compound	symmetry	functional	result
MnAsO₄·H₂O	C2/c, no. 15	HSE06	largest unsigned sphere-projected magnetic moment among manganese sites 3.33 μB
Cs3Na2PuCl9	P-3m1	r2SCAN+rVV10	effective valence band density of states (300 K) 6.4e+20 cm^-3; VB1–VB2 splitting in the spin channel of the VBM 0.00 eV; magnitude of the VBM offset between spin channels 0.01 eV
CdSiTeO6	P-31c	r2SCAN	calculated direct band gap with SOC 3.43 eV
K2RuONI5	Pnma	r2SCAN+SOC	SOC-induced valence-band spin splitting 0.00 meV; spin-splitting coefficient α_VB 0.00 eV Å; spin splitting of the conduction band 0.00 meV; conduction-band spin-splitting coefficient α 0.00 eV Å
Y₂CuGaGe₂	Pmm2, no. 25	r2SCAN	ε_1 at 633 nm 2.1; ε_2 at 633 nm 20
BaFe(AsO₄)₂	C2/m, no. 12	r2SCAN+U shifted to the HSE06 gap	static refractive index n(0) 2.11; ε_∞ 4.45; index of refraction at 589 nm 2.54; long-wavelength Δn 0.218; birefringence Δn at 589 nm 0.400; absorption threshold for vertical transitions at α = 1 μm⁻¹ 1.73 eV
CuSeS	Pmn2₁, no. 31	r2SCAN	nearest-neighbour bond length d(Se–S) 2.19 Å; nearest-neighbour bond length d(Cu–S) 2.43 Å
alpha-cadmium chromate	-	r2SCAN	m_h* along a 1.6 mₑ; m_h* along b 1.6 mₑ; effective hole mass along the crystallographic c axis 1.7 mₑ